Cs3VTe4 (Pnma) | r2SCAN+rVV10 | mean surface energy of the equilibrium shape 0.24 J/m² | share of the equilibrium shape on its main form of face 34 % | flatness of the equilibrium shape 1.04 | elongation of the equilibrium shape 1.06 | sphericity of the equilibrium shape 0.95 | formation energy of a 5 nm particle -0.910 eV per atom
PbInI3 (R-3) | HSE06+D3 | volume 43 Å³/atom
Fe14CoGa (Cmmm) | r2SCAN | calculated band gap 0.0 eV
CdS2 (Pbca), (001) surface | r2SCAN+rVV10 | ionization potential 5.3 eV
Zn15SnS16 (I-43m) | r2SCANh | magnetic moment 0.0 μB/atom
Cs3Mo2O8 (C2/c) | r2SCAN+U | formation energy -2.0 eV/atom
NaSn2Sb2 (C2/m) | r2SCAN+rVV10 | volume 30 Å³/atom
In3SbO6 (R-3) | r2SCAN | density 6.10 g/cm³ | energy above competing phases 43 meV/atom | cohesive energy 4.37 eV/atom
NbNi2 (Immm) | r2SCAN | volume 13 Å³/atom
HfTi2Hg4 (I4/mmm) | r2SCAN | magnetic moment 0.0 μB/atom
GdHf6TaO16 (P1) | r2SCAN | shear modulus 80 GPa | Young's modulus 203 GPa
GdZr6MoO16 (C2) | r2SCAN (remark: the magnetic order is undecided) | largest atomic moment 6.87 μB | magnetisation 0.34 T | lead of parallel spins over the best other order 0.0 meV per magnetic atom
Ni3Ge2 (Pnma) | r2SCAN | density 8.54 g/cm³ | energy above competing phases -2 meV/atom | cohesive energy 4.61 eV/atom | states at Fermi level 0.56 per eV per atom
Li3Nb2WO6 (P-1), (1-11)-oriented surface | r2SCAN (remark: may be polar) | surface energy 1.8 J/m2
chalcopyrite CuBSe2 (I-42d) | r2SCANh | calculated least direct gap 2.30 eV | density 5.72 g/cm³ | energy above competing phases 3 meV/atom
NaMg2GaTe4 (Pmn2_1), (110)-oriented surface | r2SCAN+rVV10 | surface energy 0.4 J/m2
MoGeSb (P4/nmm), (101)-oriented surface | PBEsol | work function 4.7 eV
TiCoGe (F-43m), (331)-oriented surface | r2SCAN | surface energy 1.9 J/m2
BiWSbO6 (C2) | HSE06 | calculated band gap 3.1 eV
Ag2ZnSiS4 (Pc) | r2SCAN | formation energy -0.6 eV/atom
InGaAs2 (Pmn2_1) | r2SCAN+rVV10 | magnetic moment 0.0 μB/atom
In8Ga6MoSiF32 (C2/m) | HSE06 | calculated band gap 2.1 eV
YbAl3 (Pm-3m) | PBEsol | magnetic moment 0.0 μB/atom
RhSbSe (P2_13), (110)-oriented surface | r2SCAN+rVV10 | surface energy 1.5 J/m2
Ta2NbRe2 (I4/mmm) | r2SCAN | formation energy -0.4 eV/atom
CaCd2ZnO4 (R-3m), (01-18)-oriented surface | r2SCAN | ionization potential 4.9 eV
Hf2Ta2Ni4ZnSn3 (P-42m) | r2SCAN | density 10.83 g/cm³ | energy above competing phases 73 meV/atom | cohesive energy 5.26 eV/atom
Pb5O8 (C2/m) | r2SCANh | formation energy -1.0 eV/atom
Pb2As2O7 (C2) | HSE06 | calculated band gap 3.6 eV
Li2CoN (P4/mmm) | r2SCAN | formation energy -0.3 eV/atom
B2 barium telluride | r2SCAN+rVV10 | magnetic moment 0.0 μB/atom
KLaHf2Te2O12 (P-3) | r2SCAN | bulk modulus 69 GPa